Computed values

We ran HSE06 on BaCaAu4Si4 (Cmmm) and found that its calculated band gap is 0.00 eV.
When Al1 Ga1 Po4 Sr1 (I222) is calculated with HSE06, the calculated band gap is 0.79 eV.
We ran optB88-vdW on Mo3 Ta1 (P2/m) and found that its calculated band gap is 0.00 eV.
When Se1 Zn1 (R3m) (biaxially strained by -1% in the (0001) plane) is calculated with HSE06, the calculated band gap is 2.39 eV. In experiments on unstrained Se1 Zn1 (sphalerite, F-43m), the band gap is 2.58 eV (at Γ).
We ran HSE06 on Ba1 Mg1 O1 S1 (P6₃mc) and found that its calculated band gap is 4.58 eV.
When Zr2AgAl3 (R-3m) is calculated with HSE06, the calculated band gap is 0.00 eV.
When CaO2 (I41/amd) is calculated with r²SCAN, the calculated band gap is 0.00 eV.
We ran evGW@r²SCAN on Ge1 Hf3 O8 (Pmmm) and found that its calculated band gap is 4.08 eV.
We ran HSE03 on Ba2 O6 Sn1 Ta1 (P4/mmm) (8 GPa) and found that its calculated band gap is 0.00 eV.
When Al3 B1 N3 P1 (P3m1) (keeping the Ga₃BN₃P lattice) is calculated with LDA, the calculated band gap is 1.23 eV.
We ran PBEsol on La2LuSnN (P4/mmm) and found that its calculated band gap is 0.00 eV.
We ran r²SCAN on Ca1 Eu1 Sn4 (P2/m) and found that its calculated band gap is 0.00 eV.